DFT results

Within mTASK, SmSF (P4/nmm) (at 8 GPa) is found to have a magnetic moment of 1.67 μB per atom.
In experiments on unstrained MnCo2Ge (L21, Fm-3m), the saturation moment per atom is 1.28 μB (spontaneous magnetisation at 4.2 or 5 K). MnCo2Ge (Fm-3m) (-1% biaxial strain in the (111) plane) was studied in HISS, where its magnetic moment equals 1.98 μB per atom.